| compound | symmetry | system | functional | remark | result |
|---|---|---|---|---|---|
| CaAl2SiSn | P3m1, No. 156 | - | PBEsol | - | density of states within about 0.2 eV of the Fermi level 0.211 states/eV per atom; shear modulus (Hill average) 24.67 GPa; Young's modulus (Hill average) 64.37 GPa; elastic constant C11 97.56 GPa; elastic constant C12 48.93 GPa; elastic constant C13 31.99 GPa |
| TiAl2 | Cmcm, No. 63 | with the lattice vectors of MoAl2 | HSEsol | - | theoretical band gap 0.0 eV |
| LiGaSSe | I212121, No. 24 | - | PET-OMAD-S+D3(BJ) (machine-learned potential) | - | bulk modulus 46 GPa |
| Ta5VPd4 | Cmmm, No. 65 | - | r2SCAN | - | density 14.12 g/cm³; mean distance to the nearest neighbour 2.722 Å; lattice constant a 4.582 Å; lattice constant b 15.48 Å; lattice constant c 4.582 Å; mean distance from Ta to its 14 nearest neighbours 2.951 Å |
| RbCdF2Br | P4mm | - | PBEsol | - | volume 24 Å³ per atom |
| Sn4S7O | P1, No. 1 | - | r2SCAN | - | bulk modulus 15 GPa |
| CuHgInTe3 | Cm, No. 8 | - | PET-OMAD-S (machine-learned potential) | - | volume 31 Å³ per atom |
| Ge3N4 (germanium nitride) | I-43d, No. 220 | - | PBEsol | - | energy relative to the P63/m structure 48.93 meV/atom |
| Ca2LaTaO6 | R-3, No. 148 | -0.8% biaxial strain parallel to (0001) | optB88-vdW | - | theoretical band gap 3.9 eV |
| ordered Mg0.25Zn0.75Se0.5S0.25Te0.25 | Pm, No. 6 | - | PET-MAD-S 1.6 (machine-learned potential) | - | shear modulus (Hill average) 25.47 GPa; Young's modulus (Hill average) 66.30 GPa; highest zone-centre vibration of the computed cell 316.8 cm⁻¹; energy of mixing from MgZn3Se3Te and MgZn3S3Te in the Amm2 structure 7.924 meV/atom; Poisson's ratio (Hill average) 0.302; longitudinal speed of sound in a polycrystal 4.406 km/s |
| Cu8Al | I4/mmm, No. 139 | - | r2SCAN | - | lowest optical phonon at the zone centre (negative if imaginary) 144.3 cm⁻¹ |
| AlSe (aluminum monoselenide) | Immm, No. 71 | - | AM05 | - | density of states within about 0.4 eV of the Fermi level 0.417 states/eV per atom |
| SrCaZnBiAs | Cmc21, No. 36 | - | r2SCAN+D3(BJ)-ATM | - | formation energy -1.0 eV per atom |
| AlB2 (aluminum diboride) | P6/mmm, No. 191 | - | rVV10 | - | lowest optical phonon at the zone centre (negative if imaginary) 272.8 cm⁻¹ |
| Sn2GeSSe5 | P3m1, No. 156 | - | r2SCAN50 | - | theoretical smallest direct gap 3.087 eV |
| ordered Cs0.5Rb0.5LaO2 | P-6m2, No. 187 | - | revM11 | - | theoretical band gap 9.7 eV |
| ordered Ca2SnSe0.5S3.5 | Pm, No. 6 | - | r2SCAN | - | formation energy -1.6 eV per atom |
| TaNb2RuN4 | Pmm2 | - | PET-OMAD-S (machine-learned potential) | - | volume 10 Å³ per atom |
| NiRhAl2 | R3m | - | r2SCAN+rVV10 | - | volume 13 Å³ per atom |
| Cs2Rb2OIBr | I4mm | - | HSE06 | - | theoretical band gap 2.2 eV |
| MoRhCu2 | P4/mmm, No. 123 | - | WC | - | density of states within about 0.2 eV of the Fermi level 1.204 states/eV per atom; mean Fermi velocity 2.916 10⁵ m/s |
| Rh2CuAl | I4/mmm, No. 139 | with the lattice vectors of Pt2CuAl | HISS | - | lowest optical phonon at the zone centre (negative if imaginary) 119.7 cm⁻¹ |
| BaMgSi | Pnma, No. 62 | - | PET-OMAD-S (machine-learned potential) | - | formation energy -0.4 eV per atom |
| NaAg3Li2Sb2 | P3m1 | - | r2SCAN | - | density 5.941 g/cm³; mean distance to the nearest neighbour 2.801 Å; lattice constant a 4.754 Å; lattice constant c 8.626 Å; mean distance from Na to its 11 nearest neighbours 3.182 Å; mean distance from Ag to its 11 nearest neighbours 3.026 Å |
| Ca2Pd3Au | R-3m, No. 166 | - | r2SCAN+SOC | - | density of states within about 0.2 eV of the Fermi level 0.412 states/eV per atom |
| TaNbFe | Imma, No. 74 | - | PET-OMat-S (machine-learned potential) | - | volume 16 Å³ per atom |
| Hg2At3Br | Cm, No. 8 | - | PET-MAD-S 1.6+D3(BJ) (machine-learned potential) | - | bulk modulus 8 GPa |
| Cd2SiS4 | I-42m, No. 121 | +2% uniaxial deformation along [100] | PBEsol | - | static dielectric constant 9 |
| Na2TlPO4 | Imm2 | - | DD-r2SCANH | - | theoretical smallest direct gap 6.162 eV |
| CuIn4AlS8 | P-42m, No. 111 | with the lattice vectors of CuIn4AlSe8 | HISS+SOC | - | theoretical smallest direct gap 2.064 eV |
| ordered AlAs0.25Sb0.75 | I-42m, No. 121 | - | PET-OMAD-S (machine-learned potential) | - | lowest optical phonon at the zone centre (negative if imaginary) 70.44 cm⁻¹ |
| Ru2CuAl3 | Cmmm, No. 65 | - | mBEEF | doubtful: it includes the strain energy of another functional's geometry | formation energy -0.8 eV per atom |